- BBaBeLiO4 (No. 159): r2SCAN theoretical density 4.11 g/cm3, crystal binding energy relative to isolated atoms 5.92 eV per atom
- Bi12CaSr3 (No. 229): r2SCAN+rVV10 theoretical density 9.32 g/cm3, energy above the lowest-energy combination of other phases 40 meV atom⁻¹, crystal binding energy relative to isolated atoms 2.90 eV per atom, DOS at EF 0.45 per eV per atom